Computed values

## Be2Nb3 [P4/mbm], DFT-r2SCAN optimised crystal structure
r2SCAN with spin–orbit coupling + Boltzmann transport with a constant mean free path results
remark: not checked against measurements
transverse orbital magnetoresistance Δρ/ρ (averaged over three axes, with field times mean free path at 100 T nm): 2.9 %
transverse orbital magnetoresistance Δρ/ρ (averaged over three axes, with field times mean free path at 1000 T nm): 50 %
longitudinal orbital magnetoresistance Δρ/ρ (averaged over three axes, with field times mean free path at 100 T nm): 0.52 %
longitudinal orbital magnetoresistance Δρ/ρ (averaged over three axes, with field times mean free path at 1000 T nm): 8.1 %

## NaTl-type LiZn, DFT-r2SCAN optimised crystal structure
HSE06 + Boltzmann transport with a constant mean free path results
remark: not checked against measurements
transverse orbital magnetoresistance Δρ/ρ (averaged over three axes, with field times mean free path at 100 T nm): 0.46 %
transverse orbital magnetoresistance Δρ/ρ (averaged over three axes, with field times mean free path at 1000 T nm): 17 %
longitudinal orbital magnetoresistance Δρ/ρ (averaged over three axes, with field times mean free path at 100 T nm): 0.28 %
longitudinal orbital magnetoresistance Δρ/ρ (averaged over three axes, with field times mean free path at 1000 T nm): 8.9 %

## Ca4In2N [I41/amd], r2SCAN structure
r2SCAN + Boltzmann transport with a constant mean free path results
remark: not checked against measurements
transverse orbital magnetoresistance Δρ/ρ (averaged over three axes, with field times mean free path at 100 T nm): 1.9 %
transverse orbital magnetoresistance Δρ/ρ (averaged over three axes, with field times mean free path at 1000 T nm): 45 %
longitudinal orbital magnetoresistance Δρ/ρ (averaged over three axes, with field times mean free path at 100 T nm): 0.19 %
longitudinal orbital magnetoresistance Δρ/ρ (averaged over three axes, with field times mean free path at 1000 T nm): 1.3 %

## CaIr3Si7 [R-3c], r2SCAN structure
HSE06 + Boltzmann transport with a constant mean free path results
remark: not checked against measurements
transverse orbital magnetoresistance Δρ/ρ (averaged over three axes, with field times mean free path at 100 T nm): 2.2 %
transverse orbital magnetoresistance Δρ/ρ (averaged over three axes, with field times mean free path at 1000 T nm): 48 %
longitudinal orbital magnetoresistance Δρ/ρ (averaged over three axes, with field times mean free path at 100 T nm): 1.0 %
longitudinal orbital magnetoresistance Δρ/ρ (averaged over three axes, with field times mean free path at 1000 T nm): 21 %

## LuNi4Sn [F-43m], DFT-r2SCAN optimised crystal structure
r2SCAN + Boltzmann transport with a constant mean free path results
remark: not checked against measurements
transverse orbital magnetoresistance Δρ/ρ (averaged over three axes, with field times mean free path at 100 T nm): 2.3 %
transverse orbital magnetoresistance Δρ/ρ (averaged over three axes, with field times mean free path at 1000 T nm): 44 %
longitudinal orbital magnetoresistance Δρ/ρ (averaged over three axes, with field times mean free path at 100 T nm): 1.2 %
longitudinal orbital magnetoresistance Δρ/ρ (averaged over three axes, with field times mean free path at 1000 T nm): 19 %

## Al4W [Cm], crystal structure from r2SCAN, cell edges c, a, b in order of increasing length
r2SCAN with spin–orbit coupling + Boltzmann transport with a constant mean free path results
remark: not checked against measurements
transverse orbital magnetoresistance Δρ/ρ (averaged over three axes, with field times mean free path at 100 T nm): 1.2 %
transverse orbital magnetoresistance Δρ/ρ (averaged over three axes, with field times mean free path at 1000 T nm): 42 %
longitudinal orbital magnetoresistance Δρ/ρ (averaged over three axes, with field times mean free path at 100 T nm): 0.38 %
longitudinal orbital magnetoresistance Δρ/ρ (averaged over three axes, with field times mean free path at 1000 T nm): 13 %

## CrB-type AlHf, r2SCAN cell and atomic positions, with b > c > a
HSE06 + Boltzmann transport with a constant mean free path results
remark: not checked against measurements
transverse orbital magnetoresistance Δρ/ρ (averaged over three axes, with field times mean free path at 100 T nm): 0.95 %
transverse orbital magnetoresistance Δρ/ρ (averaged over three axes, with field times mean free path at 1000 T nm): 28 %
longitudinal orbital magnetoresistance Δρ/ρ (averaged over three axes, with field times mean free path at 100 T nm): 0.49 %
longitudinal orbital magnetoresistance Δρ/ρ (averaged over three axes, with field times mean free path at 1000 T nm): 12 %

## AlHfNi [P-62m], DFT-r2SCAN optimised crystal structure
HSE06 + Boltzmann transport with a constant mean free path results
remark: not checked against measurements
transverse orbital magnetoresistance Δρ/ρ (averaged over three axes, with field times mean free path at 100 T nm): 1.5 %
transverse orbital magnetoresistance Δρ/ρ (averaged over three axes, with field times mean free path at 1000 T nm): 52 %
longitudinal orbital magnetoresistance Δρ/ρ (averaged over three axes, with field times mean free path at 100 T nm): 0.57 %
longitudinal orbital magnetoresistance Δρ/ρ (averaged over three axes, with field times mean free path at 1000 T nm): 16 %

## B20 AlPd, DFT-r2SCAN optimised crystal structure
HSE06 + Boltzmann transport with a constant mean free path results
remark: not checked against measurements
transverse orbital magnetoresistance Δρ/ρ (averaged over three axes, with field times mean free path at 100 T nm): 1.7 %
transverse orbital magnetoresistance Δρ/ρ (averaged over three axes, with field times mean free path at 1000 T nm): 64 %
longitudinal orbital magnetoresistance Δρ/ρ (averaged over three axes, with field times mean free path at 100 T nm): 0.62 %
longitudinal orbital magnetoresistance Δρ/ρ (averaged over three axes, with field times mean free path at 1000 T nm): 15 %

## GePtSc [Pnma], r2SCAN-relaxed structure, b < a < c
LAK + Boltzmann transport with a constant mean free path results
remark: not checked against measurements
transverse orbital magnetoresistance Δρ/ρ (averaged over three axes, with field times mean free path at 100 T nm): 2.1 %
transverse orbital magnetoresistance Δρ/ρ (averaged over three axes, with field times mean free path at 1000 T nm): 43 %
longitudinal orbital magnetoresistance Δρ/ρ (averaged over three axes, with field times mean free path at 100 T nm): 1.3 %
longitudinal orbital magnetoresistance Δρ/ρ (averaged over three axes, with field times mean free path at 1000 T nm): 23 %

## B20 RhSi, DFT-r2SCAN optimised crystal structure
PBEsol + Boltzmann transport with a constant mean free path results
remark: not checked against measurements
transverse orbital magnetoresistance Δρ/ρ (averaged over three axes, with field times mean free path at 100 T nm): 1.8 %
transverse orbital magnetoresistance Δρ/ρ (averaged over three axes, with field times mean free path at 1000 T nm): 67 %
longitudinal orbital magnetoresistance Δρ/ρ (averaged over three axes, with field times mean free path at 100 T nm): 0.35 %
longitudinal orbital magnetoresistance Δρ/ρ (averaged over three axes, with field times mean free path at 1000 T nm): 5.9 %

## LaCuAl3 [I4mm], r2SCAN structure
r2SCAN + Boltzmann transport with a constant mean free path results
remark: not checked against measurements
transverse orbital magnetoresistance Δρ/ρ (averaged over three axes, with field times mean free path at 100 T nm): 0.80 %
transverse orbital magnetoresistance Δρ/ρ (averaged over three axes, with field times mean free path at 1000 T nm): 25 %
longitudinal orbital magnetoresistance Δρ/ρ (averaged over three axes, with field times mean free path at 100 T nm): 0.37 %
longitudinal orbital magnetoresistance Δρ/ρ (averaged over three axes, with field times mean free path at 1000 T nm): 11 %

## ScAu4 [I4/m], r2SCAN structure
LAK + Boltzmann transport with a constant mean free path results
remark: not checked against measurements
transverse orbital magnetoresistance Δρ/ρ (averaged over three axes, with field times mean free path at 100 T nm): 1.2 %
transverse orbital magnetoresistance Δρ/ρ (averaged over three axes, with field times mean free path at 1000 T nm): 30 %
longitudinal orbital magnetoresistance Δρ/ρ (averaged over three axes, with field times mean free path at 100 T nm): 0.86 %
longitudinal orbital magnetoresistance Δρ/ρ (averaged over three axes, with field times mean free path at 1000 T nm): 20 %

## Bi3In4Pb [I4/mcm], DFT-r2SCAN optimised crystal structure
HSE06 + Boltzmann transport with a constant mean free path results
remark: not checked against measurements; without dispersion, so weakly bound layers or chains may lie too far apart
transverse orbital magnetoresistance Δρ/ρ (averaged over three axes, with field times mean free path at 100 T nm): 8.7 %
transverse orbital magnetoresistance Δρ/ρ (averaged over three axes, with field times mean free path at 1000 T nm): 140 %
longitudinal orbital magnetoresistance Δρ/ρ (averaged over three axes, with field times mean free path at 100 T nm): 4.3 %
longitudinal orbital magnetoresistance Δρ/ρ (averaged over three axes, with field times mean free path at 1000 T nm): 49 %

## Lu3Ni6Si2 [Im-3m], DFT-r2SCAN optimised crystal structure
LAK + Boltzmann transport with a constant mean free path results
remark: not checked against measurements
transverse orbital magnetoresistance Δρ/ρ (averaged over three axes, with field times mean free path at 100 T nm): 5.8 %
transverse orbital magnetoresistance Δρ/ρ (averaged over three axes, with field times mean free path at 1000 T nm): 130 %
longitudinal orbital magnetoresistance Δρ/ρ (averaged over three axes, with field times mean free path at 100 T nm): 1.1 %
longitudinal orbital magnetoresistance Δρ/ρ (averaged over three axes, with field times mean free path at 1000 T nm): 10 %

## ZrNiBi [F-43m], r2SCAN structure
r2SCAN with spin–orbit coupling + Boltzmann transport with a constant mean free path results
remark: not checked against measurements
transverse orbital magnetoresistance Δρ/ρ (averaged over three axes, with field times mean free path at 100 T nm): 0.43 %
transverse orbital magnetoresistance Δρ/ρ (averaged over three axes, with field times mean free path at 1000 T nm): 12 %
longitudinal orbital magnetoresistance Δρ/ρ (averaged over three axes, with field times mean free path at 100 T nm): 0.21 %
longitudinal orbital magnetoresistance Δρ/ρ (averaged over three axes, with field times mean free path at 1000 T nm): 3.2 %

## boron carbide (B13C2), DFT-r2SCAN optimised crystal structure
LAK + Boltzmann transport with a constant mean free path results
remark: not checked against measurements
transverse orbital magnetoresistance Δρ/ρ (averaged over three axes, with field times mean free path at 100 T nm): 0.75 %
transverse orbital magnetoresistance Δρ/ρ (averaged over three axes, with field times mean free path at 1000 T nm): 28 %
longitudinal orbital magnetoresistance Δρ/ρ (averaged over three axes, with field times mean free path at 100 T nm): 0.45 %
longitudinal orbital magnetoresistance Δρ/ρ (averaged over three axes, with field times mean free path at 1000 T nm): 17 %

## Ga9Lu3Pd2 [Immm], r²SCAN geometry, a < b < c setting
r2SCAN + Boltzmann transport with a constant mean free path results
remark: not checked against measurements
transverse orbital magnetoresistance Δρ/ρ (averaged over three axes, with field times mean free path at 100 T nm): 3.6 %
transverse orbital magnetoresistance Δρ/ρ (averaged over three axes, with field times mean free path at 1000 T nm): 82 %
longitudinal orbital magnetoresistance Δρ/ρ (averaged over three axes, with field times mean free path at 100 T nm): 1.4 %
longitudinal orbital magnetoresistance Δρ/ρ (averaged over three axes, with field times mean free path at 1000 T nm): 19 %

## CRh3Y [Pm-3m], DFT-r2SCAN optimised crystal structure
PBEsol + Boltzmann transport with a constant mean free path results
remark: not checked against measurements
transverse orbital magnetoresistance Δρ/ρ (averaged over three axes, with field times mean free path at 100 T nm): 1.1 %
transverse orbital magnetoresistance Δρ/ρ (averaged over three axes, with field times mean free path at 1000 T nm): 56 %
longitudinal orbital magnetoresistance Δρ/ρ (averaged over three axes, with field times mean free path at 100 T nm): 0.14 %
longitudinal orbital magnetoresistance Δρ/ρ (averaged over three axes, with field times mean free path at 1000 T nm): 1.7 %

## Rh3Pb2Se2 [R-3m], r2SCAN structure
r2SCAN + Boltzmann transport with a constant mean free path results
remark: not checked against measurements
transverse orbital magnetoresistance Δρ/ρ (averaged over three axes, with field times mean free path at 100 T nm): 1.1 %
transverse orbital magnetoresistance Δρ/ρ (averaged over three axes, with field times mean free path at 1000 T nm): 33 %
longitudinal orbital magnetoresistance Δρ/ρ (averaged over three axes, with field times mean free path at 100 T nm): 0.74 %
longitudinal orbital magnetoresistance Δρ/ρ (averaged over three axes, with field times mean free path at 1000 T nm): 23 %

## NiP2W [P63/mmc], DFT-r2SCAN optimised crystal structure
PBEsol + Boltzmann transport with a constant mean free path results
remark: not checked against measurements
transverse orbital magnetoresistance Δρ/ρ (averaged over three axes, with field times mean free path at 100 T nm): 1.1 %
transverse orbital magnetoresistance Δρ/ρ (averaged over three axes, with field times mean free path at 1000 T nm): 56 %
longitudinal orbital magnetoresistance Δρ/ρ (averaged over three axes, with field times mean free path at 100 T nm): 0.52 %
longitudinal orbital magnetoresistance Δρ/ρ (averaged over three axes, with field times mean free path at 1000 T nm): 14 %

## B32 GaLi, DFT-r2SCAN optimised crystal structure
r2SCAN + Boltzmann transport with a constant mean free path results
remark: not checked against measurements
transverse orbital magnetoresistance Δρ/ρ (averaged over three axes, with field times mean free path at 100 T nm): 6.7 %
transverse orbital magnetoresistance Δρ/ρ (averaged over three axes, with field times mean free path at 1000 T nm): 200 %
longitudinal orbital magnetoresistance Δρ/ρ (averaged over three axes, with field times mean free path at 100 T nm): 4.1 %
longitudinal orbital magnetoresistance Δρ/ρ (averaged over three axes, with field times mean free path at 1000 T nm): 76 %

## Bi2Rh3S2 [C2/m], r2SCAN-relaxed structure, c < b < a
HSE06 + Boltzmann transport with a constant mean free path results
remark: not checked against measurements
transverse orbital magnetoresistance Δρ/ρ (averaged over three axes, with field times mean free path at 100 T nm): 1.3 %
transverse orbital magnetoresistance Δρ/ρ (averaged over three axes, with field times mean free path at 1000 T nm): 44 %
longitudinal orbital magnetoresistance Δρ/ρ (averaged over three axes, with field times mean free path at 100 T nm): 0.60 %
longitudinal orbital magnetoresistance Δρ/ρ (averaged over three axes, with field times mean free path at 1000 T nm): 14 %

## Pd5CdAs [P4/mmm], r2SCAN structure
r2SCAN with spin–orbit coupling + Boltzmann transport with a constant mean free path results
remark: not checked against measurements
transverse orbital magnetoresistance Δρ/ρ (averaged over three axes, with field times mean free path at 100 T nm): 1.5 %
transverse orbital magnetoresistance Δρ/ρ (averaged over three axes, with field times mean free path at 1000 T nm): 40 %
longitudinal orbital magnetoresistance Δρ/ρ (averaged over three axes, with field times mean free path at 100 T nm): 0.52 %
longitudinal orbital magnetoresistance Δρ/ρ (averaged over three axes, with field times mean free path at 1000 T nm): 12 %